DFT results

With PBEsol, we obtain for rhombohedral In7PAs6 (space group R3, rhombohedral) (-1.5% isotropic strain within the (11-20) plane) a strain energy of 4.066 meV/atom and an average of the two in-plane principal stresses (tension taken as positive) of -1.604 GPa.